With r²SCAN, we obtain for SrPdAuIn2 (P4/nmm) a N(E_F) including spin-orbit coupling of 0.43 per eV per atom. With r²SCAN, we obtain for Pd9Hf2Y (No. 123) a N(E_F) including spin-orbit coupling of 0.12 per eV per atom.